First-principles data

formula	case	theory	remark	closest nonbonded contact between adsorbate Zr and surface H [Å]	largest adsorption-induced change in Zr-N bond length [Å]
Zr(NMe2)4 adsorbed on α-cristobalite SiO2(101) with 2.4 OSiMe3 and 2.4 OH per nm²	coverage 0.61 per nm², intact	r2SCAN+rVV10	one of several forms of this termination	3.03	0.015